TaSbO5 [Pm] / DFT-PBE (remark: doubtful) / electron effective mass: 0.50 mₑ
Al3Sb2As [P3m1] / DFT-r2SCAN / electron effective mass: 0.12 mₑ
Sb4S3Se3 [P21/m], -0.5% biaxial strain in the (001) plane / PBE+D3(BJ) / electron effective mass: 0.38 mₑ
SnHfPb2O6 [P4mm] / DFT-r2SCAN / electron effective mass: 0.35 mₑ